phonons alone in PBEsol, at 300 K predicts that Al2InPt3 [P6/mmm, #191] has a mean free path of electrons at 300 K of 13.8 nm.
r2SCAN gives ThIrSb [F-43m] a calculated least direct gap of 0.54 eV.
linear response in PBEsol gives MoScC2 [R-3m, #166] an electron-phonon coupling λ of 0.93.
r2SCAN+rVV10 predicts that Sn2Cs3I2Br5 [I4/mmm, #139] has a volume of 42.0 Å³ per atom.